Simulation summary

Within LAK, rock salt SnSb (space group #225) (r²SCAN geometry) (remark: without dispersion, so weakly bound layers or chains may lie too far apart) is found to have a specific Sharvin conductance, (001) plane of 0.640 ×10¹⁵ S/m², a specific Sharvin conductance, (110) plane of 0.742 ×10¹⁵ S/m² and a specific Sharvin conductance, (111) plane of 0.797 ×10¹⁵ S/m². Within r²SCAN, CSL Σ5 symmetric tilt grain boundary on (210), tilt axis [001], in fcc Al (remark: not checked against measurements) is found to have a separation energy of 1.67 J/m^2. The reaction In(OCH3)* + F* + Si(CH3)3(OCH3)(g) → In(OCH3)2* + SiF(CH3)3(g) at a top In atom (originally bonded to 6 F) on (01-12) facet of InF3 (1.17 nm² supercell) was studied in rev-vdW-DF2//r²SCAN+rVV10 (remark: not checked against measurements), where its reaction energy ΔE for taking up the ligand equals -0.34 eV. Within RPBE on rescaled r²SCAN geometries, a free-standing wire, 1.31 nm across and running along [100], of Ag (space group #225) (periodic cell containing 32 atoms) (remark: not checked against measurements) is found to have a formation energy per atom relative to the parent bulk crystal at 0 K of 0.235 eV atom⁻¹ and a (E − E_bulk)/A at 0 K (A the nominal surface area) of 0.68 J/m^2. Within r²SCAN, a Ga atom (bonded to 4 O; 2.96 Å from the defect) at interstitial H (charge -1; as H on metal; nearest metals Ga at 1.6 Å, Ga at 2.2 Å, Ga at 3.0 Å, Zn at 3.1 Å and Zn at 3.3 Å) in amorphous gallium zinc oxide with an atomic Ga:Zn ratio of 1:1 (remark: such values missed their lab check; a learned potential made the glass; usually not the lowest form at this charge) is found to have a quadrupole interaction constant C_Q of the ⁷¹Ga nucleus of 23.8 MHz and an EFG asymmetry parameter η of 0.51. Within rev-vdW-DF2, the elementary step Ir(CH3)F5* → IrF5* + CH3* on IrAl(110) with mixed Al/Ir termination (remark: this method missed its lab check; only an estimate, as no saddle converged) is found to have an E_a from the adsorbed reactant of 1.11 eV. the aqueous cleavage of the Si-O bond of Si(CH2Cl)(OH)2-OSiH3 (a cluster model of a low-k film or a silane's monolayer) by HF with H3O⁺ (reactants plus 3 explicit H2O, preformed etchant complex conc. 1 M, associative mechanism) was studied in ωB97M-V/C-PCM//B3LYP-D4 (remark: this method missed its lab check), where its G_rel of the product complex (25 °C, reference: infinitely separated reactants) equals 7.7 kJ/mol. A hydroxyl's O at interstitial H (charge +1) in amorphous In-Zn oxide (In:Zn = 2:1) was studied in LAK on r²SCAN geometries (remark: such values missed their lab check; a learned potential made the glass; some sites include a lasting rearrangement of the glass), where its average absolute ¹⁷O quadrupole coupling constant C_Q for 8 sites equals 5.22 MHz, its smallest absolute ¹⁷O quadrupole coupling constant C_Q among 8 sites equals 3.82 MHz, its largest absolute ¹⁷O quadrupole coupling constant C_Q among 8 sites equals 5.85 MHz and its site-to-site variation in the absolute ¹⁷O quadrupole coupling constant C_Q (1σ, 8 sites) equals 0.73 MHz. polar orthorhombic (Pca21) Hf0.5Zr0.5O2 with Ga on 6.25% of the cation sites and F on 3.12% of the anion sites (stress-free, one quasi-random Hf15Zr15Ga2O62F2 cell) was studied in LDA, where its direction-averaged clamped-strain static permittivity equals 23.0, its static dielectric tensor component ε_11 at fixed strain, with 1 along the long axis a equals 20.5, its ε_22^S (static) equals 24.4 and its ε_c at fixed strain (static, polar axis) equals 24.0. H2 adsorbed on methylated amorphous SiO2 (a model of SiOCH), with 2.8 Si-CH3 and 1.4 OH per nm², carrying the product of O-H* + Ru(EtCp)2 → O-Ru(EtCp)* + EtCpH (surface cell area 1.45 nm²) was studied in transition-state theory on ωB97M-V//r²SCAN+rVV10 (remark: not checked against measurements; one patch of a glass that a learned potential made; the precursor's own reaction is doubtful; the slab may have a lower form), where its activation energy for molecular desorption from the Arrhenius equation at 250 °C equals 0.40 eV, its 150 °C rate constant for desorption as the intact molecule, as log10(k/s⁻¹) equals 10.6, its 250 °C rate constant for desorption as the intact molecule, as log10(k/s⁻¹) equals 11.5, its 350 °C rate constant for desorption as the intact molecule, as log10(k/s⁻¹) equals 12.1 and its 450 °C rate constant for desorption as the intact molecule, as log10(k/s⁻¹) equals 12.5. the gas-phase reaction MoF6 + H2O2 → Mo(OOH)F5 + HF was studied in CCSD(T)//ωB97X-D3(BJ) (remark: the same calculation in ωB97M-V missed its lab check on transition metals' reaction enthalpies), where its Δ_rH(298 K) equals -11.2 kJ/mol. Within RPBE//r²SCAN+rVV10, the etch step *Ti + *OH + HF(g) + H2O(g) → *Ti-F + H2O(g) + H2O(g) (HF turning OH into H2O, with H2O as the proton's relay) on hydroxylated anatase TiO2(001), with 4.7 terminal OH per nm² (1.28 nm² cell) (remark: not checked against measurements) is found to have an E_a from the adsorbed state of 0.89 eV and a transition-state energy vs. reactants at infinite separation of 0.05 eV. Within PBEsol + dilute-defect thermodynamics, a vacancy on the Zr sublattice in Al3Zr (space group #139) (D0₂₃ structure) (remark: the same calculation in r2SCAN missed its lab check on diffusion in compounds) is found to have an Arrhenius formation energy at 300 °C at exact stoichiometry of 1.58 eV, an E_f^eff (300 °C, 0.2 at.% excess Al) of 0.17 eV and an E_f^eff (300 °C, 0.2 at.% excess Zr) of 2.77 eV. Within DD-PBE0 on HSE06 geometries, Al on Zn's site next to a vacancy of In in InGaZnO4 (space group P2/m) (Ga and Zn ordered in rows, charge -1, spin 1/2, on the In site with 6 O at a mean 2.19 Å, about Cs symmetry, nucleus: Zn with 5 O at 1.96 to 2.22 Å, 2.02 Å from the atom with the most spin) is found to have a ⁶⁷Zn electric quadrupole coupling e²qQ/h of -8.24 MHz and a spin density integrated over the atom's Voronoi cell of 0.006 electrons. Within RPBE ΔSCF on r²SCAN+rVV10 geometries, an O atom (bonded to C and V; one of 3 alike) of gaseous triisopropoxooxovanadium (VO(OiPr)3) (isolated, in vacuum) (remark: its lab check passed, but lacked some of these elements) is found to have an O 1s ionization potential (IP, relative to vacuum, aligned to one experimental line) of 536.67 eV and an O 1s binding energy shift relative to O bonded to 2 H in gas-phase H2O of -3.23 eV. gaseous Co(iPr-amd)3 (iPr-amd: N,N'-diisopropylacetamidinato) was studied in r²SCAN-D4//PBE0-D3(BJ), where its singlet–triplet gap, E(triplet) − E(singlet) equals 52.3 kJ/mol. the transformation of H2O plus Ge(OH)2(SiH3)2 into Ge(OH)3(SiH3) plus SiH4 under aqueous conditions (1 M undissociated species in pure water, implicit solvent only) was studied in ωB97M-V/C-PCM//B3LYP-D4 (remark: checked against only a few measurements), where its free energy of reaction ΔG_r (T = 25 °C) equals -43.0 kJ/mol. substitutional Ru on the Ti site in amorphous Ti38B25N37 (averaged over the different sites) was studied in RPBE on r²SCAN geometries (remark: not checked against measurements; a learned potential made the glass; some hops differ from the host atom's; sites were chosen for an easy hop of the host's atom), where its E_b(solute–V_Ti), neighbouring pair, positive for attraction equals -0.09 eV. Within r²SCAN+rVV10, RP-phase Sr3Ti2O7 with 2 Ca_Sr per 2 f.u. (lowest arrangement found, stress-free, space group Cc) (remark: not checked against measurements) is found to have a fractional contribution of oxygen to the valence band edge of 0.96 and a relative contribution of Ti orbitals to the CB edge of 0.95. the gas-phase reaction Sc(OiPr)3 + NH3 → Sc(NH2)(OiPr)2 + iPrOH was studied in PBE0-D3(BJ) (remark: not checked against measurements), where its ΔH_rxn at 298 K equals 73.7 kJ/mol and its reaction entropy at a temperature of 298 K and a pressure of 1 bar equals 24 J/(mol K). Within r²SCAN, an O atom (bonded to 2 In and 1 Ga; 3.20 Å from the defect) at an O vacancy holding one H (charge +1; as H on metal; the missing O was bonded to 2 In and 1 Ga; nearest metals In at 1.8 Å, In at 2.0 Å, Ga at 2.8 Å, In at 3.6 Å and Ga at 3.7 Å) in amorphous In-Ga oxide (In:Ga = 1:1) (remark: not checked against measurements; a learned potential made the glass; includes a lasting rearrangement of the glass; without the cell's charged background, about 0.2 eV higher per unit of positive charge; with the core hole its sign may differ) is found to have an O 1s binding energy shift in the initial-state approximation, relative to the O mean in the pristine film of -0.03 eV and an initial-state ΔBE(O 1s) vs. the same atom without the defect of 0.14 eV. Tetrakis(dimethylamido)hafnium adsorbed on a full inhibitor layer of butylphosphonic acid (bound by BuPO3H2 + OH* → PC4H10O3* + H2O; 4.7 per nm²) on a-Ta2O5 slab with 4.7 surface OH per nm² (surface cell area 1.27 nm²) was studied in transition-state theory on rev-vdW-DF2//r²SCAN+rVV10 (remark: not checked against measurements; one patch of a glass that a learned potential made; the slab has a lower form; with estimated vibrations), where its 150 °C rate constant for desorption as the intact molecule, as log10(k/s⁻¹) equals 12.9. Within r²SCAN+rVV10, the 180° domain wall on (11-20) in R3c LiNbO3 (the Y wall, at +3% biaxial strain across the polar axis) (remark: not checked against measurements) is found to have an areal energy density of the domain wall of 154.5 mJ/m², a domain-wall migration barrier per unit area of 35.3 mJ/m², a depinning field for rigid motion of the whole domain wall at 0 K of 2.5 MV/cm, a polarization change from one side of the DW to the other of 155.9 μC/cm², a normal expansion at the domain wall, δ_⊥ of -5 pm and a largest Bloch-like polar displacement in the wall of 0.04 Å. Within r²SCAN, an In atom (bonded to 5 O; to 6 O without the defect; 2.74 Å from the defect) at an O vacancy (charge +2; the missing O was bonded to 4 In; nearest metals In at 2.1 Å, In at 2.2 Å, In at 2.3 Å, In at 2.7 Å and In at 3.5 Å) in am-In2O3 (remark: such values missed their lab check, which had only other elements; a learned potential made the glass; the structure isn't a minimum in HSE06; includes a lasting rearrangement of the glass) is found to have a ¹¹⁵In NQCC (C_Q) of 240 MHz and an EFG asymmetry parameter η of 0.45.